Simulation summary

Q: What does PBEsol give for the point defect B$_\text{Pd}$[0] in Ba$_2$Pd$_6$BSb in C2/m (30-site supercell, all Δμ = 0 relative to the elemental phases)?
A: The energy of formation is 1.60 eV.

Q: What does HISS+SOC give for the HgP$_2$ (11$\bar{2}$0) surface in Cm (film 8.3 angstroms in thickness)?
A: The computed bandgap is 0.00 eV.

Q: What does mBEEF give for PuRu in Pm$\bar{3}$m (remark: doubtful: it includes the strain energy of another functional's geometry)?
A: The E$_f$ is -0.31 eV per atom.

Task: estimate the HSE06 result for the point defect Vac$_\text{Mo}$[0] in ordered W$_{0.75}$Mo$_{0.25}$GeSi in P4mm (48 atoms/cell).
Answer: N(E) within ~0.4 eV of E$_F$ 0.140 states/eV per atom

Task: estimate the HSE06 result for the point defect Vac$_\text{Ag}$[0] (site 2 of 2) in RbAgBr$_3$ in I4/m (30-site supercell, all Δμ = 0 relative to the elemental phases) (remark: doubtful: it includes the strain energy of another functional's geometry).
Answer: energy of formation 1.84 eV

Task: estimate the r2SCAN result for the point defect Al$_\text{Si}$ in NpNi$_2$Si$_2$ in I4/mmm (site fraction 1/16) (remark: doubtful: it includes the strain energy of another functional's geometry).
Answer: substitution energy 0.20 eV

Q: What does mBEEF give for the point defect In$_\text{W}$ in MoPt2-type WPt$_2$ (site fraction 1/9) (remark: doubtful: it includes the strain energy of another functional's geometry)?
A: The substitution energy is 0.79 eV.

Task: estimate the HISS result for the Ti$_2$CrCN$_2$ (001) surface in Immm (film 13.3 angstroms in thickness) (remark: doubtful: it includes the strain energy of another functional's geometry).
Answer: surface energy 3.11 J/m^2

Task: estimate the r2SCAN result for the CaRh$_2$Al$_2$ (100) surface in P4/nmm (film 6.4 angstroms in thickness).
Answer: nearest-neighbor distance averaged over all atoms 2.539 Å, film thickness (nucleus to nucleus) 4.335 Å and shortest interatomic contact 2.378 Å

Q: What does HSE12s+SOC give for the (11-20) surface of Bi2AsS in R-3m (4.0 Å film)?
A: The workfunction is 4.21 eV.

Q: What does PBEsol give for the point defect In$_\text{Ta}$ in B-tantala (site fraction 1/8)?
A: The substitution energy is 8.99 eV.

Task: estimate the PBEsol result for the (110) surface of Y2NiZn in Fm-3m (7.3 Å film).
Answer: N(E) within ~0.2 eV of E$_F$ 0.909 states/eV per atom

Task: estimate the HSE06 result for the RhIn$_2$ (311) surface in Fm$\bar{3}$m (film 11.4 angstroms in thickness) (remark: doubtful).
Answer: N(E) within ~0.2 eV of E$_F$ 0.437 states/eV per atom

Q: What does HSE06 give for Zr6AlGa2N3 in C2/m?
A: The N(E) within ~0.4 eV of E$_F$ is 0.306 states/eV per atom, the modulus of rigidity (Hill average) is 90.69 GPa, the aggregate Young's modulus Y (VRH) is 227.0 GPa, the ω$_{max}$(Γ) of the simulation cell is 530.4 cm-1, the Poisson's ratio (Voigt–Reuss–Hill average) is 0.252 and the longitudinal wave velocity of the polycrystalline aggregate is 6.476 km/s.

Q: What does HSE06 give for the point defect Vac$_\text{Nb}$[0] (site 4 of 6) in ordered NbAs$_{0.125}$P$_{0.875}$ in Amm2 (32 atoms/cell)?
A: The N(E) within ~0.4 eV of E$_F$ is 0.318 states/eV per atom.

Q: What does r2SCAN give for the SrRhF$_6$ (11$\bar{2}$0) surface in R$\bar{3}$m (film 7.2 angstroms in thickness)?
A: The magnetic moment per atom is 0.12 μB per atom.

Task: estimate the PBEsol result for the (001) surface of La2GaTe in Cmcm (4.4 Å film).
Answer: N(E) within ~0.2 eV of E$_F$ 0.838 states/eV per atom

Q: What does optB86b-vdW give for Pt10GeSi4 in C2/m (remark: doubtful: it includes the strain energy of another functional's geometry)?
A: The E$_f$ is -0.60 eV per atom.

Q: What does HSE06 give for Ca$_2$AlGeP in P2$_1$/m?
A: The E$_f$ is -0.83 eV per atom.

Task: estimate the PBEsol result for the point defect Vac$_\text{Ti}$[0] (next to 2 C and 4 N) in Ti$_3$NbC$_2$N$_2$ in Cmmm (32 atoms/cell).
Answer: N(E) within ~0.4 eV of E$_F$ 0.293 states/eV per atom

Q: What does r2SCAN give for the TiNiGeSi (100) surface in Pmn2$_1$ (film 7.7 angstroms in thickness)?
A: The N(E) within ~0.2 eV of E$_F$ is 0.458 states/eV per atom.

Q: What does r²SCAN+SOC give for the ordered Hf$_{0.5}$Ti$_{0.5}$VN$_2$ (11$\bar{2}$0) surface in R3m (film 4.5 angstroms in thickness)?
A: The N(E) within ~0.2 eV of E$_F$ is 0.577 states/eV per atom.

Measurements on Sc2TiRh5B2 (P4/mbm) find a = 9.297, c = 3.089 Å (298 K).
Task: estimate the r2SCAN result for Sc$_2$TiRh$_5$B$_2$ in P4/mbm.
Answer: unit-cell edge length a 9.268 Å and cell parameter along the c axis 3.117 Å

Q: What does PBEsol give for a (100)-oriented surface of plutonium oxychloride (PuOCl) in P4/nmm (film 3.9 angstroms in thickness)?
A: The nearest-neighbor distance averaged over all atoms is 2.402 Å, the film thickness (nucleus to nucleus) is 3.069 Å and the shortest interatomic contact is 2.182 Å.

Q: What does rVV10 give for Gd substituting for Nb in 2H-NbS2 in P63/mmc (1 in 8)?
A: The unit-cell edge length a is 3.442 Å, the cell parameter along the c axis is 11.96 Å, the average nearest-neighbor distance at the 6-coordinate dopant site is 2.681 Å and the volume change per atom is 3.625 %.

Task: estimate the r2SCAN result for ordered RhIn$_{0.25}$Al$_{0.75}$ in P4/mmm (remark: doubtful: the average over energy may be far from the value at the Fermi level itself, and can even change the other way).
Answer: N(E) within ~0.4 eV of E$_F$ 0.332 states/eV per atom

Task: estimate the rMS-RPBEl result for the point defect Vac$_\text{Hf}$[0] in HfPt$_6$Ag in P4/mmm (32 atoms/cell).
Answer: N(E) within ~0.4 eV of E$_F$ 0.853 states/eV per atom

Task: estimate the PBEsol result for the Y$_3$Ag$_2$In (101) surface in P4/mmm (film 6.8 angstroms in thickness).
Answer: workfunction 3.50 eV

Task: estimate the HISS result for the point defect Ag$_\text{Ni}$ (next to 4 Ni and 8 Pt) in NiPt in C2/m (site fraction 1/16) (remark: doubtful: the cells may be in different spin or electronic states, so their differences needn't come from the stated change).
Answer: N(E) within ~0.4 eV of E$_F$ 0.317 states/eV per atom, spin polarisation near the Fermi level -22.47 %, net μ$_{spin}$ per cell 19.05 μ_B and highest spin magnetic moment among all atomic sites 1.433 μ_B

Task: estimate the mBEEF result for FeNiGe in P$\bar{6}$2m.
Answer: magnetic moment per atom 0.78 μB per atom

Task: estimate the N12 result for the NbVCo$_2$ (110) surface in P4/mmm (film 7.8 angstroms in thickness).
Answer: N(E) within ~0.2 eV of E$_F$ 0.966 states/eV per atom and highest spin magnetic moment among all atomic sites 0.000 μ_B

Task: estimate the r2SCAN result for Ta$_4$CN in C2/m.
Answer: shortest interatomic contact 2.175 Å